{"formula": "Cd₆S₄TeSe", "sg": "Cm", "xc": "Stillinger-Weber (force field)", "volume [Å³/atom]": 26.7}
{"formula": "ScRhNiCu", "sg": "F-43m", "xc": "PBEsol", "remark": "without LO-TO splitting", "top optical phonon [cm-1]": 231}